Computed values

Compound; Case; Method; Remark; Electron collisional ionisation rate coefficient in a Maxwellian plasma with kT_e = 2 eV [m³/s]; Electron collisional ionisation rate coefficient in a Maxwellian plasma with kT_e = 3 eV [m³/s]; Electron collisional ionisation rate coefficient in a Maxwellian plasma with kT_e = 5 eV [m³/s]; Electron collisional ionisation rate coefficient in a Maxwellian plasma with kT_e = 10 eV [m³/s]
gaseous ZnMe(OEt); name: ethoxo(methyl)zinc; binary-encounter-Bethe (BEB) theory on G0W0 levels//ωB97X-D3(BJ); not checked against measurements; 2.9e-16; 2.4e-15; 1.6e-14; 8.8e-14
gaseous LaH(NMe2)2; name: bis(dimethylamido)hydridolanthanum; binary-encounter-Bethe (BEB) theory on G0W0 levels//ωB97X-D3(BJ); not checked against measurements; 1.7e-15; 9.6e-15; 4.7e-14; 2e-13
gaseous CrCp2; name: bis(cyclopentadienyl)chromium; binary-encounter-Bethe (BEB) theory on G0W0 levels//ωB97X-D3(BJ); not checked against measurements; 2e-15; 1.1e-14; 5.2e-14; 2.3e-13
gaseous Ni(PF3)3; name: tris(trifluorophosphine)nickel; binary-encounter-Bethe (BEB) theory on G0W0 levels//ωB97X-D3(BJ); not checked against measurements; 3.6e-16; 2.5e-15; 1.7e-14; 1e-13
gaseous BBr; name: boron monobromide; binary-encounter-Bethe (BEB) theory on G0W0 levels//ωB97X-D3(BJ); not checked against measurements; 2e-16; 1.6e-15; 1e-14; 4.9e-14
gaseous CoCp(chd); name: (1,3-cyclohexadiene)(cyclopentadienyl)cobalt; binary-encounter-Bethe (BEB) theory on Hartree-Fock orbitals with an ωB97M-V threshold; "not checked against measurements; its ionization threshold is unsure"; 1.2e-15; 7.1e-15; 3.8e-14; 1.8e-13
gaseous SiH2Et2; name: diethylsilane; binary-encounter-Bethe (BEB) theory on G0W0 levels//ωB97X-D3(BJ); not checked against measurements; 2.9e-16; 2.8e-15; 2.1e-14; 1.1e-13
gaseous GeCl3(Me-amd); name: trichloro(N,N'-dimethylacetamidinato)germane; binary-encounter-Bethe (BEB) theory on G0W0 levels//ωB97X-D3(BJ); not checked against measurements; 6.7e-16; 5.7e-15; 3.8e-14; 2e-13
gaseous TeCl(NCO); name: chloro(isocyanato)tellurium; binary-encounter-Bethe (BEB) theory on G0W0 levels//ωB97X-D3(BJ); not checked against measurements; 4.7e-16; 3.3e-15; 1.9e-14; 9.3e-14
gaseous Nb(OEt)3; name: triethoxoniobium; binary-encounter-Bethe (BEB) theory on G0W0 levels//ωB97X-D3(BJ); not checked against measurements; 2.9e-15; 1.2e-14; 5.3e-14; 2.3e-13
gaseous YF2; name: yttrium difluoride; binary-encounter-Bethe (BEB) theory on G0W0 levels//ωB97X-D3(BJ); not checked against measurements; 1.1e-15; 4.4e-15; 1.7e-14; 6e-14
gaseous BaMe; name: methylbarium; binary-encounter-Bethe (BEB) theory on G0W0 levels//ωB97X-D3(BJ); "not checked against measurements; too low, as an outer core shell is left out"; 7.4e-15; 2.2e-14; 6.2e-14; 1.6e-13